First-principles data

r²SCAN gives the CsCl-type NiAl Σ3 (112)[1-10] symmetric tilt boundary with W replacing Ni (segregant areal density 2.49 nm^-2) a shortest W-Al distance of 2.51 Å, a shortest W-Ni distance of 2.79 Å, a Bader charge of the W solute of -3.02 e and an expansion normal to the boundary, relative to the clean one of 0.12 Å. r²SCAN predicts that substitutional W on Al sites at the θ-CuAl2 (101)[010] symmetric tilt boundary (segregant areal density 4.34 nm^-2) (remark: a lower structure of the clean boundary exists) has a shortest W-Al distance of 2.60 Å, a shortest W-Cu distance of 2.83 Å and an expansion normal to the boundary, relative to the clean one of -0.08 Å. r²SCAN predicts that W on the Al site at the Σ5 (210)[001] symmetric tilt grain boundary of L1_2 Al3Sc (segregant areal density 0.89 nm^-2) has a shortest W-Al distance of 2.66 Å, a shortest W-Sc distance of 2.93 Å and an expansion normal to the boundary, relative to the clean one of -0.02 Å.